MACE-MPA-0 (machine-learned potential) predicts that tetragonal ZrSc3Au4 (space group No. 107) (remark: doubtful: the cell and its end members may not have kept one structure) has a ZrAu–ScAu mixing energy (P4/nmm endmembers as reference) of 23.45 meV/atom. MACE-MPA-0 (machine-learned potential) predicts that tetragonal ZrScAu2 (space group No. 99) (remark: doubtful: the cell and its end members may not have kept one structure) has a ZrAu–ScAu mixing energy (P4/nmm endmembers as reference) of 27.31 meV/atom.